Calculated properties

- bare W(110), surface W atom (bonded to 10 W, and to Si of the adsorbate; 0.1 Å above the adsorbate-free surface's top heavy atom; one of 3 alike) beside reacted Si(nPr)Cl3 (split into C3H7Si (on W) and 3 × Cl (on W)), coverage 0.88 per nm²: r²SCAN+rVV10 (remark: other products may be lower) shortest bond length W-W 2.70 Å, longest bond length W-W 3.19 Å, bond length W-Si (to the adsorbate) 2.84 Å